Calculated properties

With r2SCAN+rVV10, we obtain for tetragonal InGaSb₂ (001) [zincblende (100)] covered by monoclinic Lu₂SiO₅ (101̄) a work per unit area to separate the interface into two free surfaces of 0.733 J/m^2, a shortest nearest-neighbour distance across the interface of 2.28 Å and an interface dipole of -0.457 eV.
Calculations on valentinite-type Sb₂O₃ (100) covered by Os (0001) with r2SCAN+rVV10 (remark: this method failed a lab check: a work of adhesion's change between two substrates) yield a reversible work per unit area to separate the interface into two free surfaces of 0.870 J/m^2, a work of adhesion (limited to the metal's work of cohesion) of 0.867 J/m^2 and a wetting angle θ of 140 degrees.
Calculations on hexagonal ZnO (101̄0) covered by HfO₂ (001) [Pbca] with r2SCAN+rVV10 yield a work per unit area to separate the interface into two free surfaces of 1.67 J/m^2, a shortest nearest-neighbour distance across the interface of 1.95 Å and an interface dipole of 0.405 eV.
With r²SCAN, we obtain for the ZrCuSiAs (103) surface (P4/nmm, #129) a surface energy γ of 1.49 J/m^2.